First-principles data

formula	system	theory	remark	result
the reaction Co(CH3C(O)CHC(CH2)O)(acac)2* → Co(acac)2* + CH3C(O)CHC(CH2)O* on Si-terminated CoSi2(111)	acac: acetylacetonate	harmonic transition-state theory on optB88-vdW//rev-vdW-DF2	the same calculation in rev-vdW-DF2 missed its lab check on barriers; no saddle, as the path falls straight to the products	log10 of the reverse reaction rate per site in s⁻¹ at unit coverages and 300 °C 9.5
bare m-ZrO2(-111) surface	reaction Zr* + TaF5(g) → [1 Ta in Zr's place, with 1 F adsorbed]* + ZrF4(g) at a top Zr atom (originally bonded to 6 O), surface area of 1.33 nm² per cell	RPBE//r2SCAN+rVV10	not checked against measurements	reaction energy for the conversion step -0.48 eV
tetragonal P42/nmc Hf0.5Zr0.5O2	Hf16Zr16O64 SQS supercell, one configuration, matched to the polar phase's (001) plane at +1% biaxial strain, own lowest-energy orientation	r2SCAN+rVV10	this method missed its lab check; functionals disagree widely	mean static relative permittivity at constant strain 91.9; static permittivity normal to the film at fixed strain, with its fourfold axis in the film's plane 123.5; lowest principal clamped static permittivity ε^S 17.2; intermediate principal component of the static permittivity tensor (clamped) 122.4; greatest principal value of the static relative permittivity tensor at zero strain change 136.1
H2O2/a-Al2O3 with 7.2 surface OH groups per nm²	molecular adsorption, coverage 0.90 nm⁻²	ωB97M-V//r2SCAN+rVV10	not checked against measurements; one small patch, and a learned potential made the glass; the surface is metastable, as it has a lower form	ΔE_ads (negative means binding) -1.24 eV